First-principles data

Formula, Symmetry, Case, Theory, Remark, Result
ZrTiPd, "Amm2, #38", -, r2SCAN+rVV10, -, density 7.60 g/cm³; energy above competing phases 49 meV/atom; cohesive energy 5.54 eV/atom; states at Fermi level 1.11 per eV per atom
ZrMoO₄, "P2/c, #13", -, r2SCAN+U+rVV10, -, energy of formation -2.87 eV per atom
Ge₂Te₃, "P3̄1m, #162", -, r2SCAN+rVV10, -, exfoliation energy 22.2 meV/Å²; depth of a free layer's highest filled level below the vacuum's 5.107 eV; net moment of a free layer 0 μB per nm²; calculated excess of a free layer's band gap over the crystal's 0.00 eV; step in the vacuum level across a free layer 0.00 eV
Na₂Ni₃O₅, "P1̄, #2", -, r2SCAN+U, -, largest atomic moment 1.67 μB; magnetisation 0.00 T; lead of parallel spins over the best other order -42 meV per magnetic atom
Tl6WO12, R-3, -, r2SCAN+rVV10, -, shear modulus 43 GPa; Young's modulus 119 GPa
stannite Ag₂CdGeSe₄, -, -, HSE06, -, calculated band gap 0.87 eV
AcNbO₄, "I4₁/a, #88", -, HSE06, -, calculated band gap 6.05 eV
Y₅ThN₆, "C2/m, #12", -, r2SCAN, -, energy of formation -1.93 eV per atom
Tl4SnTe3, I4/mcm, -, r2SCAN+rVV10, -, bulk modulus 34 GPa
MgCd₃Te₄, "Amm2, #38", P incorporated on the Te sublattice (PTe), a hydrogen-like model (on r2SCAN+rVV10's band mass), a hydrogen-like estimate, "defect's acceptor level, above the valence-band top 0.07 eV; defect's deepest level, from the nearer band edge 0.07 eV"
Hf₄Ir₂In₅, "P2/m, #10", -, r2SCAN, -, density 12.11 g/cm³; energy above competing phases 29 meV/atom; cohesive energy 5.27 eV/atom; states at Fermi level 0.35 per eV per atom
Mn₂CuAl₃, "Cmmm, #65", (131)-oriented surface, r2SCAN, -, work function 4.53 eV